Calculated properties

IrIn6 (P4/mmm), -3% biaxial strain in the (110) plane / PET-MAD-S 1.6 (machine-learned potential) / lowest optical phonon at the zone centre (negative if imaginary): 36.84 cm⁻¹
Cu2SbNS8 (No. 5) / r²SCAN+D3(BJ) / lowest optical phonon at the zone centre (negative if imaginary): 39.98 cm⁻¹
SnCu (No. 191) / DFT (r2SCAN) / lowest optical phonon at the zone centre (negative if imaginary): 34.89 cm⁻¹
TiCoIrAl (Pmmm) / PET-OMat-S (machine-learned potential) / lowest optical phonon at the zone centre (negative if imaginary): 137.6 cm⁻¹
InAl3P2Sb2 (Cm), on the lattice of GaAl3P2Sb2 / DFT (PBEsol) / lowest optical phonon at the zone centre (negative if imaginary): 42.92 cm⁻¹
copper indium diselenide (No. 156) / DFT (LDA) / lowest optical phonon at the zone centre (negative if imaginary): 32.99 cm⁻¹
PbBrI (R-3m), at 3 GPa / HSE06+D3 / lowest optical phonon at the zone centre (negative if imaginary): 23.42 cm⁻¹
Cu3Sn (P63/mmc) / hybrid DFT (HSE06) / lowest optical phonon at the zone centre (negative if imaginary): 87.07 cm⁻¹
Co2CaP2 (No. 139) / DFT (r2SCAN) / lowest optical phonon at the zone centre (negative if imaginary): 199.1 cm⁻¹
ZnPd2Mg (No. 225) / DFT (PBEsol) / lowest optical phonon at the zone centre (negative if imaginary): 132.4 cm⁻¹
Al4InP4Sb (No. 160) / DFT (LDA) / lowest optical phonon at the zone centre (negative if imaginary): 41.04 cm⁻¹
copper aluminum oxide (No. 122) / DFT (r2SCAN) / lowest optical phonon at the zone centre (negative if imaginary): -90.53 cm⁻¹